First-principles data

DD-r²SCAN run on α-quartz SiO₂, complex formed by an Al dopant on a Si site and an O vacancy, μ_tot(q = +1) = 0 μB, μ_tot(q = 0) = 1 μB, q = +1 in a metastable atomic configuration (remark: it has rearranged away from the named sites; one charge is never the lowest (negative U); other motions may carry the capture; the carrier changes its orbital on the way; one vibration describes it poorly; such barriers missed their lab check, and real ones can be far lower) finished: Marcus activation energy for electron capture by the defect in charge state +1 = 0.32 eV